Computed values

β-Si3N4 (0001) with surface densities of 6.0 nm⁻² for NH2 and 6.0 nm⁻² for NH, C atom (in C9H17N2Zr; bonded to 3 H and N; one of 4 alike) of the adsorbed product of the step N-H* + ZrCp(NMe2)3 → N-Zr(C5H5)(NMe2)2* + HNMe2, coverage 0.67 per nm²
functional: PBEsol ΔSCF on r2SCAN+rVV10 geometries
remark: its lab check passed, but had no case like this; the product may have lower forms
C 1s XPS binding energy referred to the vacuum level of the surface before adsorption and calibrated to a single measured peak: 289.71 eV

magnesium-doped wurtzite ZnS (8.33% of cation sites), stress-free, one quasi-random Zn44Mg4S48 cell, single domain
functional: DFT-PBEsol
remark: not checked against measurements
piezoelectric charge coefficient (d33): 2.6 pm/V
piezoelectric charge coefficient (d31): -1.6 pm/V
piezoelectric charge coefficient (d15): -4.2 pm/V
effective thin-film piezoelectric constant d33,f, clamped in plane, along c: 1.55 pm/V

2,2,6,6-tetramethyl-3,5-heptanedione (enol) adsorbed on Si(100)-(2×1), with one H on each dimer atom, coverage 0.42 per nm², intact
functional: ωB97M-V//r2SCAN+rVV10
remark: not checked against measurements; at best metastable, as a reacted form is lower in r2SCAN+rVV10
energy of adsorption, negative when adsorption is favorable: -0.61 eV

α-quartz SiO2 (space group P3221), interstitial B, charge +2, spin 1/2, about C1 symmetry, nucleus: B with 3 O at 1.48 to 1.54 Å and 1 Si at 2.33 Å, part of the defect and with the most spin
functional: DFT-HSE06
remark: this charge is never the stable one; in a test radical the isotropic part was over 25% off the all-electron value
principal ¹¹B hyperfine coupling constant of smallest magnitude: 616 MHz
intermediate-magnitude principal value of the ¹¹B hyperfine tensor: 619 MHz
principal ¹¹B hyperfine coupling constant with the largest absolute value: 743 MHz
core contribution to A_iso(¹¹B): -42.2 MHz